Calculated properties

compound & system & method & remark & passivation reaction energy (negative if exothermic) exchanging atoms with graphite and H2 molecules (Fermi level at mid-gap of Si) [eV] & energy of passivation by CH$_4$ with elimination of 1/2 H$_2$ (E$_F$ midway between the Si VBM and CBM, negative if exothermic) [eV] \\
\hline
N dangling bond (backed by two Si) with added CH3 near the interface of Si4O5N2 on Si(001) & 4.5 Å into the a-Si$_4$O$_5$N$_2$ from interface 2 & r2SCAN & one site in one model; the site was built around H, so may be tight; a lower structure may be missing; not checked against measurements & -1.40 & -0.16 \\